{"formula": "gas-phase reaction YCl3(SMe2) → YCl3 + Me2S", "xc": "PBE0-D3(BJ)", "reactant Y-S distance to the leaving group [angstrom]": 2.784, "total WMBO to the leaving ligand": 0.47, "relaxed force constant of the cleaved bond, before cleavage [N/m]": 71, "total Bader charge of the departing ligand in the reactant complex [e]": 0.11, "non-ZPE-corrected dissociation energy to fragments in their unrelaxed geometries [kJ/mol]": 135}
{"formula": "gas-phase reaction YCp2(SH) → YCp2 + SH", "xc": "PBE0-D3(BJ)", "reactant Y-S distance to the leaving group [angstrom]": 2.593, "total WMBO to the leaving ligand": 0.92, "relaxed force constant of the cleaved bond, before cleavage [N/m]": 136, "total Bader charge of the departing ligand in the reactant complex [e]": -0.71, "non-ZPE-corrected dissociation energy to fragments in their unrelaxed geometries [kJ/mol]": 419}
{"formula": "gas-phase reaction YCl2(SH) → YCl2 + SH", "xc": "PBE0-D3(BJ)", "reactant Y-S distance to the leaving group [angstrom]": 2.533, "total WMBO to the leaving ligand": 1.02, "relaxed force constant of the cleaved bond, before cleavage [N/m]": 161, "total Bader charge of the departing ligand in the reactant complex [e]": -0.66, "non-ZPE-corrected dissociation energy to fragments in their unrelaxed geometries [kJ/mol]": 393}